First-principles data

| compound | symmetry | method | result |
|---|---|---|---|
| Pd8PtAl2 | C2/m | r²SCAN | 450 nm reflectance 59 %; 550 nm reflectance 64 %; 633 nm reflectance 66 %; 650 nm reflectance 66 % |
| Ti2RhSn | P4/mmm | r²SCAN | lightness in the CIE L*a*b* color space 78; a* value 0.00; b* 9; CIELAB chroma C* 9 |